{"compound": "SiO2 (amorphous, dried, strained and exposed Si, free OH: 1.4/nm²)", "system": "C atom (in C11H13Hf; bonded to 3 H and Hf) of reacted HfCp2Me2 (split into C11H13Hf (on O) and CH3 (on Si)), 0.69 nm⁻² coverage", "method": "PBEsol ΔSCF on r²SCAN+rVV10 geometries", "remark": "its lab check passed, but had no case like this; one small patch, and a learned potential made the glass; the surface is metastable, as it has a lower form; other products may be lower", "core-level C 1s binding energy (from the vacuum level of the adsorbate-free surface, calibrated to one measured line) [eV]": 288.66}